Computed values

According to HSE06, Mg2HfRh4In (P4/mmm) has a calculated bandgap energy of 0.00 eV. At the PET-OMat-S+D3(BJ) (machine-learned potential) level, cubic AlCoMn2 (F-43m) ((110) biaxial strain, ε∥ = +3%, ε⊥ = 0) shows a wavenumber of the lowest-lying optical phonon at the Brillouin zone centre (negative if imaginary) of 210.3 1/cm.